First-principles data

Within MACE-MPA-0 (machine-learned potential), a (010) slab of YNbN2O (Pmc21) (slab thickness = 12.3 Å) is found to have a surface energy of 0.95 J/m2.